Calculated properties

Formula & Space group & System & Method & CBM depth below vacuum [eV] \\
\hline
Sr2MnO3Cl & P4/nmm & (100) surface, 3.9 Å film & r2SCAN+rVV10 & 3.98 \\